r2SCAN meta-GGA gives a (110) film of MnBiO4 (about 8 Å thick (on the ordered crystal's own axes), with Se for the outermost O) a magnetic moment per atom of 0.56 μB/atom.
HSE06 hybrid DFT predicts that CoMoNb2 (space group Fm-3m) has a magnetic moment per atom of 0.34 μB/atom.
r2SCAN meta-GGA gives AgNiPt4(110) (space group P4/mmm) (7.8-Å-thick slab) a magnetic moment per atom of 0.29 μB/atom.
rVV10 gives a 2D form of Pt3VS4Se4 (space group Pm) (2L) a magnetic moment per atom of 0.08 μB/atom.